Computed values

- an extra Sn atom in hydrogenated amorphous silicon carbonitride (SiCN:H) with 39% H, charge 0, mean over cells: DD-PBE0 on r2SCAN geometries (remark: not checked against measurements; the glass is a bond-switching model; a lower path may be missing; an electronic state is unsure) Em (10 Å, from lowest-energy site) 2.85 eV
- Si, platinum-carbon pair (Pt(Si)–C(i)), q = +1, S = 1/2, approximate Cs symmetry: r2SCAN on HSE06 geometries spin population summed over all C atoms 0.55 electrons, spin population summed over all Pt atoms 0.01 electrons, spin population summed over all Si atoms 0.44 electrons
- monoclinic HfO2 (space group P21/c), vacancy of Hf, charge -3, spin 1/2, about C1 symmetry, nucleus: Hf with 7 O at 2.03 to 2.28 Å, 2.05 Å from the atom with the most spin: PBEsol on HSE06 geometries (remark: this charge is never the stable one; the isotropic part lacks core polarization) Hf-177 isotropic HFCC -15.2 MHz, b(¹⁷⁷Hf) in A∥ = a + 2b 1.69 MHz
- bare GaN(10-10), surface Ga atom (bonded to 3 N, and to N of the adsorbate; 0.1 Å below the adsorbate-free surface's top heavy atom) beside intact adsorbed aniline, coverage 1.01 per nm²: r2SCAN+rVV10 shortest Ga–N bond 1.84 Å, longest Ga-N bond distance 1.93 Å, surface–adsorbate Ga–N bond length 2.10 Å